Computed values

compound & space group & case & functional & remark & result \\
\hline
BaIn2O4 & Fd-3m, cubic & - & MACE-MPA-0 (machine-learned potential) & - & Hill shear modulus 26.46 GPa; Hill-averaged Young's modulus 72.92 GPa; elastic tensor component C11 117.0 GPa; elastic tensor component C12 91.00 GPa; elastic tensor component C44 42.38 GPa; Poisson's ratio (Voigt–Reuss–Hill average) 0.378 \\
SnGeO4 & Cmmm, orthorhombic & (001)-plane biaxial strain: +1.5% & PBEsol on HSE06 bands with spin–orbit coupling & - & 300 K electron mobility averaged over x, y and z 415.3 cm² V⁻¹ s⁻¹; μn (∥ strain plane, avg., 300 K) 368.9 cm² V⁻¹ s⁻¹; electron drift mobility at 300 K, perpendicular to the strain plane 508.1 cm² V⁻¹ s⁻¹ \\
B4N3P & Pm, monoclinic & - & r²SCAN & - & calculated VBM–CBM gap 1.30 eV \\
InB3P3Sb & P3m1, trigonal & - & r²SCAN & - & calculated VBM–CBM gap 0.00 eV \\
InAuZrCl6 & P3m1 & - & r²SCAN & - & average high-frequency dielectric constant 3.606; static refractive index n(0) averaged over directions 1.899 \\
RbBrF6 & R-3m, rhombohedral & - & DFT-LDA & - & average high-frequency dielectric constant 2.414; static refractive index n(0) averaged over directions 1.554; double refraction (ne − no) 0.033 \\
Cd3Zn2S4Se & R3m, rhombohedral & uniaxial strain ∥ [11-20]: -1.5% & r²SCAN & - & E_strain 0.989 meV per atom; σ (uniaxial, tension positive) -0.902 GPa \\
CSe2 & Pa-3, cubic & - & vdW-DF2 & - & lowest zone-center optical phonon frequency (negative if imaginary) 23.25 cm-1 \\
Ca4Cu4SbAs3 & I4mm & - & SevenNet-l3i5 (machine-learned potential) & - & Hill shear modulus 22.49 GPa; Hill-averaged Young's modulus 58.63 GPa; highest phonon frequency at q = 0 for the cell used in the calculation 195.2 cm-1; CaCuAs–CaCuSb mixing energy (P4/nmm endmembers as reference) 20.29 meV per atom; Poisson's ratio (Voigt–Reuss–Hill average) 0.303; polycrystalline longitudinal sound velocity 3.944 km s⁻¹ \\
RuPdP & P4/nmm, tetragonal & - & GGA-PBEsol & without LO-TO splitting & ω_max(Γ) 460 cm-1 \\
Ge4SF6 & R3, rhombohedral & P = 6 GPa & N12-SX & - & calculated min. direct gap 3.807 eV \\
BeCd2ZnTe4 & R3m, rhombohedral & - & r²SCAN & - & hole effective mass mh* harmonically averaged over directions 0.277 m0 \\
ZrPtGe & P-62m, hexagonal & - & LAK & - & calculated VBM–CBM gap 0.00 eV \\
Ta5W & C2/m & - & PET-MAD-S 1.6 (machine-learned potential) & - & formation energy per atom -0.03 eV atom⁻¹ \\
tulameenite (FePt2Cu) & - & - & PET-OMat-S (machine-learned potential) & - & formation energy per atom -0.22 eV atom⁻¹ \\
V2IrC & R-3m, rhombohedral & - & HSE & - & average DOS within approximately ±0.2 eV of the Fermi level 0.545 states/eV per atom; mean magnitude of the group velocity on the Fermi surface 4.134 10⁵ m/s \\